DFT results

Within HSE, Si on Zr's site next to Ti on Zr's site in monoclinic ZrO2 [P21/c] (charge +1, spin 1/2, about C1 symmetry, nucleus: Zr with 7 O at 2.02 to 2.46 Å, 2.12 Å from the atom with the most spin) (remark: a lower, rearranged state exists; the isotropic part lacks core polarization) is found to have a ⁹¹Zr anisotropic hyperfine coupling constant b (A∥ = a + 2b) of 0.73 MHz.